Computed values

zinc-blende aluminum arsenide, Zn interstitial defect (Znᵢ), in the lowest form on its migration path
functional: DFT-r2SCAN
remark: not checked against measurements
principal value of the isotropic elastic dipole tensor, P, for q = +2 and EF = E_VBM (positive = expansive): 6.0 eV